According to TASK, interstitial H near the interface of amorphous SiO2 on β-Ga2O3(-201) (0.1 Å into the β-Ga2O3 from interface 2, bonded to 1 O at charge +1, bonded to 1 Ga at charge -1) (remark: one site in one model; the H stays a proton, with its electrons on the stack's own atoms; its depth differs with its charge; the same calculation in HSE06 missed its lab check) has an effective correlation energy U_eff at charge state 0 of -3.31 eV. At the HSE06+D3(BJ) level, Mo at the Al site near the interface of a-Al2O3 on ML MoS2 (2.0 Å into the amorphous Al2O3 from interface 1, at a site bonded to 4 O) (remark: one site in one model; includes a wider rearrangement of the stack; the defect moves or rebonds away from this site; not converged with the cell's size; an unsure charge correction; this method missed its lab check) shows an effective correlation energy U_eff at charge state +2 of 1.24 eV. According to TASK, substitutional In on an Hf site near the amorphous HfO2/amorphous InGa3Zn2O8 interface (0.6 Å into the amorphous HfO2 from interface 2, at a site bonded to 6 O) (remark: one site in one model; includes a wider rearrangement of the stack; involves a charge at which the stack's own anions bond to each other; not converged with the cell's size; the same calculation in HSE06 missed its lab check) has an effective correlation energy U_eff at charge state 0 of -1.08 eV. According to DFT (r2SCAN), N on O's site near the interface of amorphous Al2O3 on amorphous In3GaZn2O8 (2.4 Å into the amorphous In3GaZn2O8 from interface 1, at a site bonded to 2 Ga + 1 Zn) (remark: one site in one model; includes a wider rearrangement of the stack; not converged with the cell's size; its depth differs with its charge; the same calculation in HSE06 missed its lab check) has an effective correlation energy U_eff at charge state +4 of -0.21 eV. According to HISS, C interstitial near the nitrided SiO2–4H-SiC(11-20) interface (0.1 Å into the amorphous SiO2 from interface 2, bonded to 1 H + 1 N + 1 Si at charge +2, bonded to 1 O + 2 Si at charge -2) (remark: one site in one model; the defect moves or rebonds away from this site; the same calculation in HSE06 missed its lab check) has an effective correlation energy U_eff at charge state +1 of 0.04 eV. According to TASK, interstitial oxygen near the interface between Si2N2O and Si(001) (0.3 Å into the Si from interface 2, bonded to 2 Si at charge 0, bonded to 2 Si at charge -2) (remark: one site in one model; its rebonding leaves an atom further out short of a bond; the defect moves or rebonds away from this site; the same calculation in HSE06 missed its lab check) has an effective correlation energy U_eff at charge state -1 of -2.09 eV. At the HISS level, O_i near the m-HfO2(001)/a-SiO2 interface (2.3 Å into the monoclinic HfO2 from interface 2, bonded to 3 Hf at charge 0, bonded to 3 Hf at charge -2) (remark: one site in one model; the defect moves or rebonds away from this site; its depth differs with its charge; the same calculation in HSE06 missed its lab check) shows an effective correlation energy U_eff at charge state -1 of -0.44 eV. At the DFT (r2SCAN) level, N_O near the SiO2/GaN polar-face interfaces (2.0 Å into the amorphous SiO2 from interface 2, the N face, (000-1), of GaN against SiO2, at a site bonded to 1 Ga + 1 Si) (remark: one site in one model; the same calculation in HSE06 missed its lab check) shows an effective correlation energy U_eff at charge state +1 of 0.57 eV and an effective correlation energy U_eff at charge state 0 of 0.79 eV. At the DFT (r2SCAN) level, an O interstitial defect near the Al2SiO5–GaN(0001) interface (1.3 Å into the GaN from interface 2, the N face, (000-1), of GaN against Al2SiO5, bonded to 4 Ga at charge +2, bonded to 3 Ga at charge -2) (remark: one site in one model; includes a wider rearrangement of the stack; the same calculation in HSE06 missed its lab check) shows an effective correlation energy U_eff at charge state 0 of 1.38 eV and an effective correlation energy U_eff at charge state -1 of -0.16 eV. According to DFT (r2SCAN), interstitial O atom in the vicinity of the SiO2/Si3N4 interface (1.5 Å into the amorphous Si3N4 from interface 2, bonded to 3 Si at charge +2, bonded to 2 Si at charge -2) (remark: one site in one model; the defect moves or rebonds away from this site; its depth differs with its charge; the same calculation in HSE06 missed its lab check) has an effective correlation energy U_eff at charge state -1 of -0.09 eV. According to HISS, an Al vacancy near the interface of Al0.5Ga0.5N strained in-plane to the GaN(0001) lattice (1.0 Å into the Al0.5Ga0.5N from interface 2, the N face, (000-1), of GaN against Al0.5Ga0.5N, at a site bonded to 4 N) (remark: one site in one model; a broken-symmetry spin state; the same calculation in HSE06 missed its lab check) has an effective correlation energy U_eff at charge state 0 of 0.19 eV. At the DD-PBE0 level, interstitial oxygen in amorphous indium gallium zinc oxide (In:Ga:Zn = 4:1:1) (at a site where it rests at charge 0 as a peroxide ion, with O bonded to Zn at 2.08 Å, In at 2.16 Å, and O bonded to In at 2.18 Å, In at 2.31 Å, Zn at 2.36 Å) (remark: a learned potential made the glass; not checked against measurements, and a related check on crystals missed; a single hole may be bound too weakly; one site in one model) shows an effective electron–electron correlation energy U of -1.02 eV. According to hybrid DFT (HSE06), interstitial O near the interface of amorphous HfO2 on amorphous Al2O3 (0.9 Å into the amorphous HfO2 from interface 1, bonded to 1 Hf + 1 O at charge +2, bonded to 2 Al + 1 Hf at charge -2) (remark: one site in one model; includes a wider rearrangement of the stack; not converged with the cell's size; this method missed its lab check) has an effective correlation energy U_eff at charge state +1 of 0.63 eV. According to DFT (r2SCAN), H interstitial defect in the vicinity of the orthorhombic Hf0.5Zr0.5O2(100)/a-SiO2 interface (2.3 Å into the orthorhombic Hf0.5Zr0.5O2 from interface 1, bonded to 1 O at charge +1, bonded to 1 Si at charge -1) (remark: one site in one model; the H stays a proton, with its electrons on the stack's own atoms; its depth differs with its charge; the same calculation in HSE06 missed its lab check) has an effective correlation energy U_eff at charge state 0 of -3.65 eV. At the TASK level, oxygen interstitial close to the amorphous La2O3/amorphous SiO2 interface (1.8 Å into the amorphous La2O3 from interface 1, bonded to 4 La at charge +2, bonded to 4 La at charge -2) (remark: one site in one model; the defect moves or rebonds away from this site; not converged with the cell's size; its depth differs with its charge; the same calculation in HSE06 missed its lab check) shows an effective correlation energy U_eff at charge state +1 of -0.83 eV. According to DFT (r2SCAN), vacant O site near the junction of Al2O3 with the (001) surface of Si (0.5 Å into the amorphous Al2O3 from interface 2, the lower (001) face of Si against Al2O3, at a site bonded to 1 Al + 1 Si) (remark: one site in one model; includes a wider rearrangement of the stack; not converged with the cell's size; a lower structure may be missing; the same calculation in HSE06 missed its lab check) has an effective correlation energy U_eff at charge state +1 of -1.42 eV. According to DFT (r2SCAN), interstitial H near the interface of HfO2 on GaN(0001) (1.3 Å into the amorphous HfO2 from interface 1, the Ga face, (0001), of GaN against HfO2, bonded to 1 O at charge +1, bonded to 2 Hf at charge -1) (remark: one site in one model; includes a wider rearrangement of the stack; the H stays a proton, with its electrons on the stack's own atoms; not converged with the cell's size; the same calculation in HSE06 missed its lab check) has an effective correlation energy U_eff at charge state 0 of -2.20 eV. According to DFT (r2SCAN), oxygen interstitial close to the amorphous HfO2/amorphous In3GaZn2O8 interface (5.1 Å into the amorphous HfO2 from interface 1, bonded to 2 Hf + 1 O at charge 0, bonded to 3 Hf at charge -2) (remark: one site in one model; includes a wider rearrangement of the stack; the same calculation in HSE06 missed its lab check) has an effective correlation energy U_eff at charge state -1 of 0.07 eV. At the HISS level, interstitial O near the interface of SiO2 on the polar faces of Al0.25Ga0.75N (0.3 Å into the amorphous SiO2 from interface 2, the N face, (000-1), of Al0.25Ga0.75N against SiO2, bonded to 1 Ga + 1 O + 1 Si at charge +2, bonded to 1 Ga + 1 Si at charge -2) (remark: one site in one model; the defect moves or rebonds away from this site; its depth differs with its charge; the same calculation in HSE06 missed its lab check) shows an effective correlation energy U_eff at charge state 0 of 3.12 eV. According to hybrid DFT (HSE06), a Ga vacancy near the interface of pseudomorphic Al0.25Ga0.75N on GaN(0001) (3.6 Å into the GaN from interface 1, the Ga face, (0001), of GaN against Al0.25Ga0.75N, at a site bonded to 4 N) (remark: one site in one model; a broken-symmetry spin state; this method missed its lab check) has an effective correlation energy U_eff at charge state 0 of 0.67 eV.